Simulation summary

compound, symmetry, case, functional, (0/-1) charge transition level above the VBM [eV], (0/-1) charge transition level below the CBM [eV]
bixbyite In2O3, Ia-3, "Hg on In's site, on the In site with 6 O neighbours at a mean 2.19 Å, net spin 1 μB at charge 0 and 0 μB at charge -1", DD-r2SCAN, 1.96, 1.56